With HSEsol, we obtain for Zn substituting for Cu in Ag3CuCo2Sn2 (R-3m) (1 in 4) a density of states within about 0.4 eV of the Fermi level of 0.239 states/eV per atom. With DFT (PBEsol), we obtain for Co_{Rh} in NbRhSi (Pnma) (1 in 8) a density of states within about 0.4 eV of the Fermi level of 0.441 states/eV per atom. Calculations on Zr4ZnGa (P4/mcc) with r2SCAN+SOC yield a density of states within about 0.4 eV of the Fermi level of 1.108 states/eV per atom. Calculations on PtSeTe (P-3m1) with rev-vdW-DF2 yield a density of states within about 0.4 eV of the Fermi level of 0.367 states/eV per atom. Calculations on neutral V_{Au} in BaAu3Bi3 (P63/m) (28-atom cell) with DFT (r2SCAN) yield a density of states within about 0.4 eV of the Fermi level of 0.386 states/eV per atom. With DFT (r2SCAN), we obtain for neutral In_{Ru} in Y6RuIn2 (P-62m) (54-atom cell) a density of states within about 0.4 eV of the Fermi level of 1.150 states/eV per atom. With MS1, we obtain for SrMgIrGe2 (I-4m2) a density of states within about 0.4 eV of the Fermi level of 0.545 states/eV per atom. With hybrid DFT (HSE06), we obtain for neutral V_{Ag} in TiAgAl2 (I-4m2) (36-atom cell) a density of states within about 0.4 eV of the Fermi level of 0.591 states/eV per atom. With HISS, we obtain for Hf2Si (dihafnium silicide) (I4/mcm) a density of states within about 0.4 eV of the Fermi level of 0.273 states/eV per atom. With DFT (r2SCAN), we obtain for UNi4Al (F-43m) a density of states within about 0.4 eV of the Fermi level of 1.510 states/eV per atom. With r2SCAN+SOC, we obtain for Zr3NbAl2C2 (P3m1) a density of states within about 0.4 eV of the Fermi level of 0.357 states/eV per atom. With r2SCAN+SOC, we obtain for a neutral Pt vacancy in Pt3In (P63/mmc) (24-atom cell) a density of states within about 0.4 eV of the Fermi level of 0.684 states/eV per atom. With DFT (r2SCAN), we obtain for La6IrCoPt2 (R3) a density of states within about 0.4 eV of the Fermi level of 0.765 states/eV per atom. Calculations on Cd_{Cu} in CoAu2CuSn4 (P2/m) (1 in 4) with vdW-DF yield a density of states within about 0.4 eV of the Fermi level of 0.525 states/eV per atom. With HISS, we obtain for Cu2GeTe3 (copper germanium telluride) (Cc) a density of states within about 0.4 eV of the Fermi level of 0.032 states/eV per atom. With r2SCAN+rVV10, we obtain for Lu substituting for Ti (14-fold site) in Ti2Ni (Fd-3m) (1 in 16) a density of states within about 0.4 eV of the Fermi level of 1.269 states/eV per atom. Calculations on In9SnBi2 (P4/mmm) with DFT (PBEsol) yield a density of states within about 0.4 eV of the Fermi level of 0.521 states/eV per atom. With rMS-RPBEl, we obtain for Cr3Si-type trimolybdenum silicide a density of states within about 0.4 eV of the Fermi level of 0.476 states/eV per atom. Calculations on HfCrAl4 (Pmma) with BEEF-vdW yield a density of states within about 0.4 eV of the Fermi level of 0.554 states/eV per atom, a spin polarisation near the Fermi level of -11.66 % and a largest spin moment on one atom of 1.186 μB. Calculations on MnFe2Pt2Ni5 (P4/mmm) with DFT (PBEsol) yield a density of states within about 0.4 eV of the Fermi level of 1.279 states/eV per atom, a spin polarisation near the Fermi level of -23.91 % and a largest spin moment on one atom of 3.112 μB. Calculations on Cu3NiTe4 (P-43m) with DFT (r2SCAN) yield a density of states within about 0.4 eV of the Fermi level of 0.707 states/eV per atom, a shear modulus (Hill average) of 11.84 GPa, a Young's modulus (Hill average) of 31.43 GPa, an elastic constant C11 of 40.77 GPa, an elastic constant C12 of 25.12 GPa and an elastic constant C44 of 15.63 GPa. Calculations on Hf_{W} in VWGeSi3 (Amm2) (1 in 6) with r2SCAN-L yield a density of states within about 0.4 eV of the Fermi level of 0.321 states/eV per atom. Calculations on TiNiAl5 (Cm) with r2SCAN+rVV10 yield a density of states within about 0.4 eV of the Fermi level of 0.481 states/eV per atom. Calculations on Zr2Pd2Ag2InAl (P-4m2) with hybrid DFT (HSE06) yield a density of states within about 0.4 eV of the Fermi level of 0.326 states/eV per atom.